Simulation summary

[r2SCAN] BaTa₂N₄ in Cc, No. 9: C46 = -0.2 GPa
[r2SCAN+rVV10] Rb₂PdP₂ in Cmcm, No. 63: mean phonon frequency ⟨ω⟩ for Rb atoms = 73 cm-1, mean phonon frequency ⟨ω⟩ for Pd atoms = 123 cm-1, mean phonon frequency ⟨ω⟩ for P atoms = 244 cm-1